Calculated properties

With r²SCAN, we obtain for CaGaB3O7 [#67] a conduction-band density-of-states effective mass of 0.64 m_0, an effective conduction band density of states (300 K) of 1.3e+19 cm⁻³, an energy difference between the first and second conduction bands of 0.84 eV, a hole mass of 1.5 m_0, a valence-band density-of-states effective mass of 1.8 m_0 and a 300 K effective density of valence-band states N_V of 5.8e+19 cm⁻³.
Calculations on CuPtCl5 [#15] with r²SCAN+rVV10 yield a d_NN(Cu–Cl) of 2.23 angstrom and a d_NN(Pt–Cl) of 2.34 angstrom.
Calculations on YSc5N6 [#12] with r²SCAN yield a splitting of the top two valence bands of 0.00 eV.
Calculations on Pd6In2B [#225] with r²SCAN yield an ε_2^inter(0.5 eV) of 35, an ε_2^inter(0.75 eV) of 26, an ε_2^inter(1 eV) of 57, an ε_2^inter(1.25 eV) of 48, an ε_2^inter(1.5 eV) of 35 and an ε_2^inter(2 eV) of 18.
Calculations on NaCuPuTe3 [#63] with r²SCAN+rVV10 yield an average electron effective mass of 28.00 m_0.
Calculations on VCr5 [Cmmm] with r²SCAN yield a logarithmic derivative of the magnetic moment with respect to volume of 1.86 and a modulus of hydrostatic compression of 115 GPa.
Calculations on MgGa9Al2 [#191] with r²SCAN yield an average Bader volume of Mg of 7.9 Å³, an average Bader volume of Ga of 19.9 Å³ and an average Bader volume of Al of 13.4 Å³.
With r²SCAN+rVV10, we obtain for La3InTe6 [#36] an average Bader volume of La of 23.9 Å³, an average Bader volume of In of 24.9 Å³ and an average Bader volume of Te of 44.9 Å³.